First-principles data

crystal  system  theory  remark  energy relative to 0.5 perovskite SrTiO3 + 0.5 perovskite BaZrO3 [meV per formula unit]
Ba/Zr co-doped SrTiO$_3$ perovskite (4 Ba replacing Sr and 4 Zr replacing Ti per 8 f.u.)  one quasi-random cell, stress-free  r2SCAN+rVV10  not checked against measurements  173.5